compound, functional, remark, result
amorphous Hf63Zr16Sc14Y7 oxide, r2SCAN with HSE06's shift, a learned potential made the glass, calculated Tauc gap 5.31 eV; refractive index at 633 nm 2.120
amorphous 49.3Al₂O₃-34.3HfO₂-16.4ZrO₂ (mol%), DFT-r2SCAN, a learned potential made the glass, static dielectric constant 12.1
amorphous 64.7HfO₂-9.8La₂O₃-19.7SiO₂-5.8Y₂O₃ (mol%), DFT-r2SCAN, a learned potential made the glass, static dielectric constant 16.6
amorphous 30.7Al₂O₃-49.7CaO-19.6SiO₂ (mol%), r2SCAN+rVV10, a learned potential made the glass, density 2.941 g/cm³; Young's modulus 93.7 GPa; mean coordination of the cations 4.93; mean bond length 2.052 Å; formation energy -3.27 eV/atom
amorphous Si45Al37La18 oxide, r2SCAN+rVV10, a learned potential made the glass, density 3.465 g/cm³; Young's modulus 89.2 GPa; mean coordination of the cations 4.68; mean bond length 1.931 Å; formation energy -3.22 eV/atom
amorphous 46Al₂O₃-54SiO₂ (mol%), r2SCAN with HSE06's shift, a learned potential made the glass, calculated Tauc gap 6.09 eV; refractive index at 633 nm 1.607
amorphous 62ZrO₂-38SiO₂ (mol%), r2SCAN with HSE06's shift, a learned potential made the glass, calculated Tauc gap 5.33 eV; refractive index at 633 nm 1.933
a-Si₁₆Se₈₄, r2SCAN with HSE06's shift, a learned potential made the glass, refractive index at 1550 nm 2.346
amorphous 40.9HfO₂-13.6Al₂O₃-26.1TiO₂-19.3SiO₂ (mol%), DFT-r2SCAN, a learned potential made the glass, static dielectric constant 15.5
a-Ga₂₀Ge₁₄Si₁₂Se₅₄, r2SCAN+rVV10, a learned potential made the glass, density 4.388 g/cm³; Young's modulus 32.7 GPa; mean coordination 3.10; mean bond length 2.432 Å; formation energy -0.369 eV/atom
amorphous 52.6SiO₂-23.2TiO₂-18.9GeO₂-5.3K₂O (mol%), r2SCAN+rVV10, a learned potential made the glass, density 2.743 g/cm³; Young's modulus 55.1 GPa; mean coordination of the cations 4.59; mean bond length 1.933 Å; formation energy -2.77 eV/atom
amorphous 66ZrO₂-34TiO₂ (mol%), r2SCAN+rVV10, a learned potential made the glass, density 4.946 g/cm³; Young's modulus 133 GPa; mean coordination of the cations 6.27; mean bond length 2.071 Å; formation energy -3.54 eV/atom
a-Si₀.₅₂Al₀.₃₄B₀.₁₄O₁.₆₃₁N₀.₀₈₆, DFT-r2SCAN, a learned potential made the glass, static dielectric constant 5.00
amorphous 56.8SnO₂-16.7In₂O₃-19.8HfO₂-6.8Ga₂O₃ (mol%), DFT-r2SCAN, a learned potential made the glass, static dielectric constant 15.8
amorphous Al58Si28Ca14 oxide, r2SCAN+rVV10, a learned potential made the glass, density 2.820 g/cm³; Young's modulus 99.2 GPa; mean coordination of the cations 4.55; mean bond length 1.873 Å; formation energy -3.16 eV/atom
a-Ge₃₉Te₅₄Se₇, r2SCAN with HSE06's shift, "a learned potential made the glass; this method failed a lab check: Tauc gap, between like materials", calculated Tauc gap 0.419 eV
amorphous 88.9SiO₂-11.1Al₂O₃ (mol%), DFT-HSE06, a learned potential made the glass, calculated gap with tail states 6.08 eV
amorphous Sn71Zn29 oxide, r2SCAN+rVV10, a learned potential made the glass, density 6.420 g/cm³; Young's modulus 123 GPa; mean coordination of the cations 5.53; mean bond length 2.055 Å; formation energy -1.72 eV/atom
amorphous 63.9Al₂O₃-19.7CaO-16.4GeO₂ (mol%), r2SCAN with HSE06's shift, a learned potential made the glass, calculated Tauc gap 5.05 eV; refractive index at 633 nm 1.699
a-Si₄₈N₅₂ (mass density 2.834 g cm⁻³), r2SCAN with HSE06's shift, a learned potential made the glass; this method failed a lab check: refractive index, refractive index at 633 nm 2.359
a-As₂₇Ge₁₈Te₄₅.₁Se₉.₉, DFT-HSE06, a learned potential made the glass, calculated gap without tail states 1.50 eV
amorphous 69.5Al₂O₃-30.5TiO₂ (mol%), DFT-r2SCAN, a learned potential made the glass, static dielectric constant 11.2
amorphous 77.3SiO₂-22.7La₂O₃ (mol%), r2SCAN+rVV10, a learned potential made the glass, density 4.082 g/cm³; Young's modulus 71.7 GPa; mean coordination of the cations 5.20; mean bond length 2.086 Å; formation energy -3.29 eV/atom
amorphous 78.4ZnO-13.6In₂O₃-8WO₃ (mol%), r2SCAN with HSE06's shift, a learned potential made the glass, refractive index at 633 nm 2.109